Calculations on SrZn3Al2 (Pnma, orthorhombic) with r²SCAN yield a volumetric mass density of 4.77 g/cc, an atomization energy per atom of 2.46 eV atom⁻¹ and a D(EF) of 0.259 per eV per atom.

Calculations on Ir2Si (P-62m, hexagonal) (NSP calculation) with r²SCAN yield a volumetric mass density of 16.43 g/cc, an atomization energy per atom of 6.65 eV atom⁻¹ and a D(EF) of 0.764 per eV per atom. In experiments on Ir2Si (Pnma), the density is 17.066 g/cm³ (X-ray).